First-principles data

Al-doped ferroelectric HfO2 (Pca21, 12.5% cation substitution, 3.12% of O sites vacant for charge compensation) with dopants filling adjacent (001) cation planes one after another (stress-free, Hf28Al4O62 cell, single domain, axis 1 the long one and 3 along the polarization as counted from fluorite) was studied in r2SCAN meta-GGA (remark: not checked against measurements), where its substrate-clamped piezoelectric response d33,f along c equals -3.01 pm/V.